Computed values

Li3MnO4 (space group Pmn2_1, no. 31); DFT-PBE; E_form: -1.93 eV atom⁻¹
KOs2P2 (space group I4/mmm, no. 139); r²SCAN+rVV10; E_form: -0.42 eV atom⁻¹
As4HgLi4Mg3 (space group P-43m, no. 215); DFT-PBEsol; E_form: -0.63 eV atom⁻¹
Ge4K2O9 (space group P6_3/m, no. 176); DFT-r2SCAN; E_form: -1.91 eV atom⁻¹
LiMn2GeN (space group P4/mmm); DFT-r2SCAN; E_form: -0.48 eV atom⁻¹
CrNaO4Pt (space group P2_1/m, no. 11); r²SCAN+U; E_form: -1.63 eV atom⁻¹
Li3MoCl6 (space group R3m); r²SCAN+D4; E_form: -1.71 eV atom⁻¹
CuLiMnS2 (space group P2_1/m, no. 11); DFT-r2SCAN; E_form: -0.95 eV atom⁻¹
alpha-HfIN; r²SCAN+D4; E_form: -1.69 eV atom⁻¹
Li3RhSi (space group Cmcm, no. 63); r²SCAN+rVV10; E_form: -0.44 eV atom⁻¹
BaSn3S4 (space group R3m); r²SCAN+rVV10; E_form: -1.02 eV atom⁻¹
Mn2O6Pt (space group P4_2/mnm, no. 136); DFT-r2SCAN; E_form: -1.54 eV atom⁻¹
Pb2Rh (space group Cmce, no. 64); DFT-r2SCAN; E_form: -0.12 eV atom⁻¹
FeO8Ru2Sc (space group P2/c, no. 13); r²SCAN+U; E_form: -1.86 eV atom⁻¹
BrHfLuN2 (space group R-3m, no. 166); r²SCAN+rVV10; E_form: -2.05 eV atom⁻¹
F6NiPt (space group R-3, no. 148); DFT-PBE; E_form: -1.50 eV atom⁻¹
AsCd2I4Tl3 (space group P-4m2, no. 115); r²SCAN+rVV10; E_form: -0.55 eV atom⁻¹
HTeY (space group P6_3/mmc, no. 194); DFT-PBE; E_form: -1.12 eV atom⁻¹
CsCu3TiS4 (space group C2221); r²SCAN+rVV10; E_form: -0.99 eV atom⁻¹
BaPo (space group Fm-3m, no. 225); HSEsol; E_form: -1.83 eV atom⁻¹
BLaMoO6 (space group P2_1, no. 4); DFT-PBE; E_form: -2.62 eV atom⁻¹
Al2Os3 (space group I4/mmm, no. 139); DFT-r2SCAN; E_form: -0.32 eV atom⁻¹
BaIr4B4 (space group P42/n); DFT-PBE; E_form: -0.39 eV atom⁻¹
CuNi3O4 (space group I4/mmm, no. 139); DFT-r2SCAN; E_form: -1.00 eV atom⁻¹
KCaO6(O2) (space group I-4c2); DFT-r2SCAN; E_form: -0.81 eV atom⁻¹
CrO5Si2 (space group Imma, no. 74); r²SCAN+U; E_form: -2.78 eV atom⁻¹
Li2TeBr6 (space group P-31m); r²SCAN+rVV10; E_form: -1.00 eV atom⁻¹
K2Mg3P4Si (space group C222, no. 21); DFT-r2SCAN; E_form: -0.69 eV atom⁻¹
Au6Cd11Sr2 (space group R-3m, no. 166); DFT-r2SCAN; E_form: -0.31 eV atom⁻¹
BaS4Sn2 (space group Ama2, no. 40); DFT-r2SCAN; E_form: -1.07 eV atom⁻¹
CaCrCsF6 (space group F-43m, no. 216); DFT-r2SCAN; E_form: -3.46 eV atom⁻¹
KLaSiS4 (space group P21/m); DFT-r2SCAN; E_form: -1.70 eV atom⁻¹